First-principles data

O vacancy near the interface of SiO<sub>2</sub> deposited on the polar faces of GaN, 4.1 Å into the amorphous SiO2 from interface 2, the N face, (000-1), of GaN against SiO2, at a site bonded to 2 Si by HISS (remark: one site in one model; a metastable level in HSE06; the same calculation in HSE06 missed its lab check) → thermodynamic charge-state transition energy (+2/+1) from the valence band top of GaN 1.57 eV, thermodynamic charge-state transition energy (+1/0) from the valence band top of GaN 1.21 eV